* Al$_{3}$Pd$_{2}$ (space group P$\bar{3}$m1), (01$\bar{1}$2) slab, Ni2Al3-type structure, 16.9 Å relaxed slab in a 1×1 cell, cleaved where adjacent planes are 1.93 Å apart, Pd and Al exposed on both sides, for the Pd 0.20 Å below the outermost atomic position: r²SCAN (remark: the indices depend on the axes' setting, which may be turned 180° about c from the usual one) out-of-plane displacement Δz from the bulk site (positive outward) -0.10 angstrom, displacement parallel to the surface from the ideal bulk site 0.08 angstrom, net Bader charge -2.46 e, minimum Pd-Al distance 2.498 angstrom
* AlNi (space group Pm$\bar{3}$m), step kink (step edge ∥ [1$\bar{1}$1]) on the (110) surface, non-reconstructed vicinal (6 5 $\bar{2}$), kinks 8.3 Å apart, terraces 7.7 Å wide, Al-poor kink (ΔN_Al = −0.5 vs. crystal plus terraces), Al site with CN = 8 (cutoff 2.98 Å): PBEsol displacement Δz from the ideal bulk site along the outward normal of the vicinal surface -0.06 angstrom, mean bond-length relaxation (d − d$_{bulk}$)/d$_{bulk}$ -1.0 %
* AuCu (space group P4/mmm), (001) slab, L1_0 17.9 Å slab relaxed in a (1×1) surface cell, cut across a 1.79 Å interplanar gap, Au-terminated side (opposite side Cu-terminated), surface-layer Au atom: r²SCAN out-of-plane displacement Δz from the bulk site (positive outward) -0.02 angstrom, displacement parallel to the surface from the ideal bulk site 0.00 angstrom, net Bader charge -0.22 e, minimum Au-Cu distance 2.667 angstrom